Calculated properties

α-Al2O3 [R-3c], Cl on O's site next to Ge on Al's site, charge -1, spin 1/2, about C1 symmetry, nucleus: Al with 5 O at 1.80 to 1.99 Å and 1 Cl at 2.12 Å, 4.4 Å from the atom with the most spin by DD-PBE0 on HSE06 geometries (remark: the isotropic part lacks core polarization) -> ²⁷Al isotropic hyperfine coupling constant 14.7 MHz, axial part b of the aluminum-27 hyperfine interaction (A∥ = A_iso + 2b) 1.11 MHz